We ran DFT-PBEsol on the band of the bend of OH bonded to two Al (mixed with the Mo-F stretch of F bonded to Mo; the 4th highest in wavenumber of 4 such; one mode per cell) at the reacting site after the step O-H* + MoF6 → O-MoF5* + HF on (0001)-oriented α-Al₂O₃ with a hydroxylated surface (15.3 bridging OH sites/nm²) (supercell cross-section 1.4 nm²) (remark: such values missed their lab check in r2SCAN+rVV10; the product may have lower forms; less sure, as it couples to atoms that were held) and found that its harmonic frequency ω is 713 cm^-1.